Calculated properties

orthorhombic Nb1 O4 W1 (space group Pmn2_1), biaxially strained by +1.2% in the (001) plane by GGA-PBE => cell length a 2.833 Å, b lattice parameter 10.12 Å, c 4.919 Å, crystal density 8.023 g/cm^3, average nearest-neighbor distance ⟨d_NN⟩ 2.005 Å, shortest O nearest-neighbour distance 1.980 Å